First-principles data

With r²SCAN with HSE06 band edges, we obtain for germanium incorporated on the sulfur sublattice (Ge$_\text{S}$) in zinc blende cadmium(II) sulfide [#216] (under the most favourable growth conditions for the dopant, Δμ_Ge = 0 eV and Δμ_S = -1.61 eV relative to the elemental phases) (remark: not checked against measurements) a defect formation energy at the valence band maximum (q = +3) of -0.06 eV, a defect formation energy at the valence band maximum (q = +2) of 0.59 eV, a defect formation energy at the valence band maximum (q = +1) of 1.46 eV, a defect formation energy at the valence band maximum (q = 0) of 2.43 eV, a defect formation energy at the valence band maximum (q = -1) of 4.11 eV and a defect formation energy at the valence band maximum (q = -2) of 6.63 eV.

Calculations on arsenic incorporated on the fluorine sublattice (As$_\text{F}$) in rhombohedral aluminum trifluoride (under the most favourable growth conditions for the dopant, Δμ_As = 0 eV and Δμ_F = -4.75 eV relative to the elemental phases) with r²SCAN with HSE06 band edges (remark: not converged with the cell's size; an unsure finite-size correction; not checked against measurements) yield a defect formation energy at the valence band maximum (q = +4) of -11.23 eV, a defect formation energy at the valence band maximum (q = +3) of -8.10 eV and a defect formation energy at the valence band maximum (q = +2) of -4.61 eV.

With r²SCAN+rVV10 with HSE06 band edges, we obtain for Sb on As's site in As2Se3 [C2/m] (on the 4i site with 3 Se neighbours at a mean 2.47 Å, in the growth that favours it most, with chemical potentials relative to the elements of -0.41 eV for Sb and 0 eV for As) (remark: not checked against measurements) a defect formation energy at the valence band maximum (q = 0) of 0.00 eV and an E$_{form}$ (E$_{F}$ at midgap) of 0.00 eV.

Calculations on copper at an interstitial site (Cu$_\text{i}$) in rhombohedral yttrium oxyfluoride (under the most favourable growth conditions for the dopant, Δμ_Cu = 0 eV relative to the elemental phase) with r²SCAN with HSE06 band edges (remark: a lower state may be missing; an unsure finite-size correction; not checked against measurements) yield a defect formation energy at the valence band maximum (q = +3) of -2.41 eV.

With r²SCAN with HSE06 band edges + a polaron self-interaction correction, we obtain for zinc incorporated on the yttrium sublattice (Zn$_\text{Y}$) in C-type yttrium(III) oxide (24d Wyckoff site, 6 O neighbors at an average of 2.28 Å, most favourable growth conditions, Δμ_Zn = -2.18 eV and Δμ_Y = -8.04 eV relative to the elemental phases) (remark: not checked against measurements) a defect formation energy at the valence band maximum (q = 0) of 2.46 eV.

With r²SCAN+rVV10 with HSE06 band edges, we obtain for molybdenum incorporated on the indium sublattice (Mo$_\text{In}$) in indium(III) antimonide-I (under the most favourable growth conditions for the dopant, Δμ_Mo = 0 eV and Δμ_In = -0.38 eV relative to the elemental phases) (remark: an unsure finite-size correction; not checked against measurements) a defect formation energy at the valence band maximum (q = +1) of 2.06 eV and an E$_{form}$ (E$_{F}$ at midgap) of 2.24 eV.

Calculations on iron at an interstitial site (Fe$_\text{i}$) in 4H-silicon carbide (under the most favourable growth conditions for the dopant, Δμ_Fe = -0.1 eV relative to the elemental phase) with r²SCAN with HSE06 band edges (remark: a lower state may be missing; an unsure finite-size correction; not checked against measurements) yield a defect formation energy at the valence band maximum (q = +3) of 3.33 eV.

Calculations on hydrogen at an interstitial site (H$_\text{i}$) in zinc blende indium(III) arsenide [#216] (under the most favourable growth conditions for the dopant, Δμ_H = -0.71 eV relative to the elemental phase) with r²SCAN+rVV10 with HSE06 band edges + a hydrogenic model with r²SCAN's band mass (remark: not checked against measurements) yield a defect formation energy at the valence band maximum (q = 0) of 1.63 eV.

Calculations on vanadium incorporated on the aluminum sublattice in Al$_{7}$BN$_{8}$ [#8] (ordered alloy, Wyckoff position 4b coordinated by 4 N atoms at 1.90 Å on average, using elemental reservoirs) with HSE06 (remark: a hybrid suits this metal reservoir poorly; not checked against measurements) yield a defect formation energy at the valence band maximum (q = -2) of 10.03 eV.

Calculations on magnesium incorporated on the hafnium sublattice (Mg$_\text{Hf}$) in ordered Hf$_{0.5}$Zr$_{0.5}$O$_{2}$ [#2] (ordered alloy, under the most favorable growth conditions for the defect, Δμ_Mg = -4.85 eV and Δμ_Hf = -9.21 eV relative to the elemental phases) with r²SCAN with HSE06 band edges (remark: not checked against measurements) yield a defect formation energy at the valence band maximum (q = 0) of 3.33 eV, a defect formation energy at the valence band maximum (q = -2) of 5.67 eV and an E$_{form}$ (E$_{F}$ at midgap) of 0.29 eV.

With r²SCAN with HSE06 band edges + a polaron self-interaction correction, we obtain for hafnium incorporated on the tantalum sublattice (Hf$_\text{Ta}$) in B-tantalum(V) oxide (under the most favourable growth conditions for the dopant, Δμ_Hf = -9.21 eV and Δμ_Ta = -8.07 eV relative to the elemental phases) (remark: not checked against measurements) a defect formation energy at the valence band maximum (q = 0) of 2.13 eV.

With r²SCAN with HSE06 band edges, we obtain for indium incorporated on the zinc sublattice (In$_\text{Zn}$) in zinc blende ZnSe (under the most favourable growth conditions for the dopant, Δμ_In = 0 eV and Δμ_Zn = -0.34 eV relative to the elemental phases) (remark: not checked against measurements) a defect formation energy at the valence band maximum (q = +1) of -1.12 eV, a defect formation energy at the valence band maximum (q = -1) of 4.06 eV and an E$_{form}$ (E$_{F}$ at midgap) of 0.09 eV.

With r²SCAN with HSE06 band edges + a hydrogenic model with r²SCAN's band mass, we obtain for cadmium incorporated on the gallium sublattice (Cd$_\text{Ga}$) in CuAu-ordered Ga$_{0.5}$Al$_{0.5}$As (ordered alloy, under the most favorable growth conditions for the defect, Δμ_Cd = -0.23 eV and Δμ_Ga = -0.8 eV relative to the elemental phases) (remark: not checked against measurements) a defect formation energy at the valence band maximum (q = 0) of 1.11 eV.

Calculations on silicon at an interstitial site (Si$_\text{i}$) in zirconium oxide (ZrO$_{2}$) [#29] (under the most favourable growth conditions for the dopant, Δμ_Si = -0.07 eV relative to the elemental phase) with r²SCAN with HSE06 band edges (remark: a lower state may be missing; not checked against measurements) yield a defect formation energy at the valence band maximum (q = +3) of -6.01 eV, a defect formation energy at the valence band maximum (q = +2) of -2.53 eV, a defect formation energy at the valence band maximum (q = +1) of 1.75 eV and a defect formation energy at the valence band maximum (q = 0) of 5.85 eV.

Calculations on palladium at an interstitial site (Pd$_\text{i}$) in α-aluminium oxide [#167] (under the most favourable growth conditions for the dopant, Δμ_Pd = 0 eV relative to the elemental phase) with r²SCAN with HSE06 band edges (remark: a lower state may be missing; not checked against measurements) yield a defect formation energy at the valence band maximum (q = +1) of 5.44 eV, a defect formation energy at the valence band maximum (q = 0) of 9.70 eV, a defect formation energy at the valence band maximum (q = -1) of 16.94 eV, a defect formation energy at the valence band maximum (q = -2) of 23.71 eV and an E$_{form}$ (E$_{F}$ at midgap) of 9.49 eV.

Calculations on Ni on Al's site in InAl7N8 [Cm] (an ordered alloy, on the 2a site with 4 N neighbours at a mean 1.91 Å, with chemical potentials relative to the elements of -0.6 eV for Ni and -3.06 eV for Al) with r²SCAN with HSE06 band edges (remark: not converged with the cell's size; not checked against measurements) yield a defect formation energy at the valence band maximum (q = +2) of 1.74 eV.

With r²SCAN with HSE06 band edges, we obtain for cobalt at an interstitial site (Co$_\text{i}$) in wurtzite zinc(II) oxide (under the most favourable growth conditions for the dopant, Δμ_Co = 0 eV relative to the elemental phase) (remark: a lower state may be missing; not checked against measurements) a defect formation energy at the valence band maximum (q = +2) of -1.04 eV, a defect formation energy at the valence band maximum (q = +1) of 0.98 eV and an E$_{form}$ (E$_{F}$ at midgap) of 1.51 eV.

With r²SCAN with HSE06 band edges, we obtain for fluorine incorporated on the oxygen sublattice (F$_\text{O}$) in cubic dysprosium(III) oxide (under the most favourable growth conditions for the dopant, Δμ_F = -6.15 eV and Δμ_O = -6.32 eV relative to the elemental phases) (remark: the guest's 4f shell is frozen; not checked against measurements) a defect formation energy at the valence band maximum (q = +1) of -4.11 eV, a defect formation energy at the valence band maximum (q = -1) of 6.51 eV and an E$_{form}$ (E$_{F}$ at midgap) of -1.38 eV.

Calculations on Se on Ge's site in diamond-cubic Ge [Fd-3m] (in the growth that favours it most, with chemical potentials relative to the elements of -0.47 eV for Se and 0 eV for Ge) with r²SCAN with HSE06 band edges (remark: an unsure finite-size correction; not checked against measurements) yield a defect formation energy at the valence band maximum (q = +2) of 1.35 eV, a defect formation energy at the valence band maximum (q = +1) of 1.53 eV, a defect formation energy at the valence band maximum (q = 0) of 2.05 eV and an E$_{form}$ (E$_{F}$ at midgap) of 1.91 eV.

Calculations on Al on C's site in C [Fd-3m] (in the growth that favours it most, with chemical potentials relative to the elements of -0.47 eV for Al and 0.12 eV for C) with r²SCAN with HSE06 band edges (remark: not converged with the cell's size; not checked against measurements) yield a defect formation energy at the valence band maximum (q = +1) of 7.98 eV, a defect formation energy at the valence band maximum (q = 0) of 8.42 eV, a defect formation energy at the valence band maximum (q = -1) of 9.66 eV and an E$_{form}$ (E$_{F}$ at midgap) of 7.01 eV.

Calculations on interstitial Zn in In3AlAs4 [P-43m] (an ordered alloy, in the growth that favours it most, with chemical potentials relative to the elements of 0 eV for Zn) with r²SCAN+rVV10 with HSE06 band edges (remark: a lower state may be missing; not checked against measurements) yield a defect formation energy at the valence band maximum (q = +2) of 0.03 eV and an E$_{form}$ (E$_{F}$ at midgap) of 1.06 eV.

Calculations on zirconium incorporated on the titanium sublattice (Zr$_\text{Ti}$) in cubic strontium titanium oxide [#221] (under the most favourable growth conditions for the dopant, Δμ_Zr = -9.56 eV and Δμ_Ti = -8.87 eV relative to the elemental phases) with r²SCAN with HSE06 band edges (remark: not checked against measurements) yield a defect formation energy at the valence band maximum (q = 0) of 0.41 eV and an E$_{form}$ (E$_{F}$ at midgap) of 0.41 eV.

Calculations on tantalum incorporated on the cerium sublattice (Ta$_\text{Ce}$) in cubic cerium(IV) oxide (under the most favourable growth conditions for the dopant, Δμ_Ta = -3.22 eV and Δμ_Ce = -4.6 eV relative to the elemental phases) with r²SCAN with HSE06 band edges (remark: not checked against measurements) yield a defect formation energy at the valence band maximum (q = +1) of -1.82 eV and an E$_{form}$ (E$_{F}$ at midgap) of 0.00 eV.

With r²SCAN with HSE06 band edges + a polaron self-interaction correction, we obtain for Sn-site Er in rutile tin dioxide [P4₂/mnm, tetragonal] (at the chemical-potential limit giving the lowest formation energy, Δμ(Er) = -8.26 eV, Δμ(Sn) = -3.41 eV (elemental references)) (remark: the guest's 4f shell is frozen; not checked against measurements) a defect formation energy at the valence band maximum (q = 0) of 2.79 eV.